DFT results

clean m-HfO2(-111), Cl atom (in Cl4Si2; bonded to Si, and to Hf of the surface; one of 2 alike) of reacted Si2Cl6 (split into Cl4Si2 (on Hf and O) and 2 × Cl (on Hf)), coverage 0.76 per nm² by PBEsol ΔSCF on r2SCAN+rVV10 geometries (remark: not checked against measurements; other products may be lower) → ΔBE(Cl 2p3/2) vs. Cl bonded to Si in Si2Cl6(g) -0.71 eV